Calculated properties

Co atom inserted into amorphous Ga2O3, charge +3, mean over cells' lowest sites by r2SCAN (remark: this method missed its lab check; a learned potential made the glass) → separation of the cobalt atom from its closest neighbor 1.77 Å
Co atom inserted into amorphous As2Se3, charge +1, mean over cells' lowest sites by r2SCAN (remark: this method missed its lab check; a learned potential made the glass; the guest binds to a flaw of the glass in some cells) → separation of the cobalt atom from its closest neighbor 2.35 Å